1. Mg2InTaO6 (space group No. 146): r²SCAN+rVV10 magnetic moment 0.0 Bohr magnetons per atom
2. Ta6AgAu (space group No. 200): r2SCAN magnetic moment 0.1 Bohr magnetons per atom
3. Sc2O3 (space group No. 167): PBE0 magnetic moment 0.0 Bohr magnetons per atom
4. Ca3In (space group No. 176): r2SCAN magnetic moment 0.0 Bohr magnetons per atom
5. hcp Mg: r2SCAN magnetic moment 0.0 Bohr magnetons per atom
6. ordered NaAlTe1.5S0.5 (space group No. 5): r²SCAN+rVV10 magnetic moment 0.0 Bohr magnetons per atom
7. Y8Si11 (space group Imm2): r2SCAN magnetic moment 0.0 Bohr magnetons per atom
8. ordered InAs0.5P0.5 (space group No. 115): r²SCAN+rVV10 magnetic moment 0.0 Bohr magnetons per atom
9. Sc3Ti2N4 (space group No. 164): rev-vdW-DF2 magnetic moment 0.0 Bohr magnetons per atom
10. double perovskite NaLaMgWO6 (space group No. 12): HSE06 magnetic moment 0.0 Bohr magnetons per atom
11. kesterite Ag2ZnSnTe4: r2SCAN magnetic moment 0.0 Bohr magnetons per atom
12. Cu3VTe3Se (space group R3m): r2SCAN magnetic moment 0.0 Bohr magnetons per atom
13. Ca2PF (space group I41/amd): r2SCAN magnetic moment 0.0 Bohr magnetons per atom
14. Sc3In5 (space group No. 65): r2SCAN magnetic moment 0.0 Bohr magnetons per atom
15. SrYSi4N7 (space group P63mc): r2SCAN magnetic moment 0.0 Bohr magnetons per atom
16. BaAgGe (space group P63/mmc): r2SCAN magnetic moment 0.0 Bohr magnetons per atom
17. Cu2BeGeSe4 (space group I-4): HSE06 magnetic moment 0.0 Bohr magnetons per atom
18. SrMgH4 (space group No. 36): r2SCAN magnetic moment 0.0 Bohr magnetons per atom
19. Sr(N3)2 (space group Fddd): HSE06 magnetic moment 0.0 Bohr magnetons per atom
20. rock-salt HfN (space group No. 225): r2SCAN magnetic moment 0.0 Bohr magnetons per atom
21. Cs2CdSnSe4 (space group No. 121): r²SCAN+rVV10 magnetic moment 0.0 Bohr magnetons per atom
22. Cu3TaTe2Se2 (space group No. 35): r²SCAN+rVV10 magnetic moment 0.0 Bohr magnetons per atom
23. LiGdTe2 (space group R-3m): r2SCAN magnetic moment 0.0 Bohr magnetons per atom
24. MgBe2Te3 (space group No. 9): r2SCAN magnetic moment 0.0 Bohr magnetons per atom